Calculated properties

Compound & Space group & System & Functional & Remark & Activation energy for diffusion including vacancy formation in the rhodium-rich limit [eV] & Activation energy for diffusion including vacancy formation in the aluminum-rich limit [eV] \\
\hline
rhodium aluminide & Pm3̄m, #221 & W diffusion by exchange with a vacancy, on Rh's site, paired with a vacancy of Rh, rich limits set by the pure elements or spontaneous vacancies, ignoring other compounds & RPBE on r2SCAN geometries & the same calculation in r2SCAN missed its lab check; diffusion in real samples may be far faster & 5.08 & 3.49 \\